formula	symmetry	system	theory	result
second transition state in the aqueous oxidation of the Ge-Sn bond of Ge(OH)3-SnH3 (a cluster model of GeSn) by H2O2	-	3 further explicit waters, etchant at 1 mol/L, multistep oxidation; at this point: Sn-O forms, Ge-Sn breaks, O-O breaks and 2 H transfers	B3LYP-D4/C-PCM	germanium–tin separation along the bond to the leaving group 2.771 angstrom; modulus of the imaginary frequency ω<sub>i</sub> 468 1/cm
Li<sub>2</sub>IrGa	F-43m	geometry optimized at the r²SCAN level	r2SCAN	ρ₀ × λ, isotropic constant electron mean free path 10.2 ×10⁻¹⁶ Ω m²